Simulation summary

lonsdaleite (carbon); DFT (PBE); Θ<sub>D</sub> (elastic) 2235 K [experiment: C (diamond, Fd-3m): Debye temperature = 2230 K]
ordered Ta<sub>0.5</sub>Nb<sub>0.5</sub>Co<sub>3</sub> in No. 187, under uniaxial strain of +2.4% in the [1-100] direction; DFT (PBEsol); a-axis lattice constant 5.180 Å; c 4.072 Å; mass per unit volume 11.19 g/cm3; mean nearest-neighbour (NN) spacing 2.447 Å; min. Nb–1NN distance 2.532 Å; first-shell Nb bond distance (max.) 2.595 Å
TiWO<sub>5</sub> in No. 107; PET-OMat-S (machine-learned potential) (remark: without LO-TO splitting); highest-frequency Γ mode without LO–TO splitting 977 1/cm
IrPtGeSi in No. 6, ε<sub>biax</sub> = -1.5% in the (001) plane; LAK; DOS near E<sub>F</sub> (about ±0.2 eV) 0.136 states/eV per atom
LuH3O3 in P63, +1.5% biaxial strain in the (11-20) plane; DFT (PBEsol); m<sub>h</sub>* (harmonic average over directions) 1.059 mₑ; strain energy 1.533 meV per atom; mean in-plane stress (negative in compression) 2.449 GPa
ordered W<sub>0.5</sub>Mo<sub>0.5</sub>Te<sub>2</sub> in No. 12, under uniaxial strain of -0.8% in the [001] direction; rev-vdW-DF2; first-shell Mo bond distance (max.) 2.732 Å; mean lateral strain ε<sub>lat</sub> 0.158 %
GaB<sub>3</sub>N<sub>3</sub>P in No. 25, under an applied pressure of 8 GPa; rev-vdW-DF2; cell volume per atom 10.1 Å³ per atom
B<sub>2</sub>NP in No. 35; r2SCAN+D3(BJ); effective mass of electrons 0.42 mₑ
orthorhombic tridymite (silica) in No. 20, under uniaxial strain of +1.5% in the [010] direction; HSE06@PBE; calculated band gap E<sub>g</sub> 7.41 eV [experiment: unstrained SiO2 (phase not stated): band gap = 9.0 eV (300 K)]
In5GaN6 in Cm, +1.6% uniaxial strain along [001]; MACE-MPA-0 (machine-learned potential); cell volume per atom 15.4 Å³ per atom
SrSe2 in I4/mcm; SevenNet-0 (machine-learned potential); elastic stiffness constant C<sub>44</sub> 12.41 GPa; ν<sub>VRH</sub> 0.368; speed of sound (longitudinal, polycrystalline) 3.323 km s⁻¹; polycrystalline shear wave velocity 1.516 km s⁻¹; Θ<sub>D</sub> (elastic) 166.6 K
L12 ScIn<sub>3</sub>; r2SCAN meta-GGA (remark: doubtful); ⟨v<sub>F</sub>⟩ 6.153 10⁵ m/s
AgNbO<sub>3</sub> (silver niobate) in No. 161; SCAN (remark: doubtful: it includes the strain energy of another functional's geometry); E − E(Pm-3m) -39.34 meV per atom
ZrNb<sub>3</sub>C<sub>4</sub> in No. 166, ε<sub>biax</sub> = +2% in the (0001) plane; CHGNet 0.3.0 (machine-learned potential); cell volume per atom 12.0 Å³ per atom
NbWSe<sub>3</sub>S, 2D sheet, in-plane strain: +0.8%, biaxial; DFT (PBE); work function 5.45 eV
GaSc3O6 in R3, +1% biaxial strain in the (0001) plane; WC; calculated band gap E<sub>g</sub> 4.14 eV